DFT results

We ran DFT-r2SCAN on Cl substituting for Se in La6As3TeSe2 [P-1] (1 in 6) and found that its length of lattice vector a is 4.380 Å, its unit cell dimension b is 8.835 Å, its c lattice constant is 9.854 Å, its ⟨dNN⟩ (dopant site, 6-fold coordination) is 3.224 Å and its volume change per atom is -0.154 %.

We ran DFT-HSE06 on CoRhTiZn (110) [F-43m] (film 8.3 angstroms in thickness) (remark: doubtful: it includes the strain energy of another functional's geometry) and found that its γ_surf is 2.46 J/m2.

When S2Se2SnTi [Cm] is calculated with r2SCAN-L, the DOS near EF (about ±0.4 eV) is 0.217 states/eV per atom.

When HgTeO3 (mercuric tellurite) [P-1] is calculated with DFT-PBEsol, the calculated largest energy gap near the Fermi level is 2.139 eV and the calculated energy separation between the highest filled and lowest empty states is 2.139 eV.

When ZnGeSbAs [I212121] is calculated with MACE-MPA-0 (machine-learned potential), the atomic volume is 26.4 Å3/atom.

We ran r2SCAN+SOC on RhSnSr (100) [P4/nmm] (film 11.2 angstroms in thickness) and found that its DOS near EF (about ±0.2 eV) is 0.553 states/eV per atom.

When a sheet of Zr2SSeTe2 [Pm] (2 layers) is calculated with HSE06+D3(BJ) (remark: doubtful), the calculated band gap Eg is 0.33 eV.

When AgSbSe (010) [Pnma] (film 4.3 angstroms in thickness) is calculated with DFT-r2SCAN, the ⟨dNN⟩ is 2.546 Å, the distance between the top and bottom atomic planes of the slab is 2.742 Å and the shortest nearest-neighbor distance is 2.529 Å.